PBEsol run on Sc3N (space group R-3c) finished: enthalpy of formation = -0.94 eV per atom
LDA run on TaNi6Sn (space group No. 123) (remark: doubtful: it includes the strain energy of another functional's geometry) finished: enthalpy of formation = -0.32 eV per atom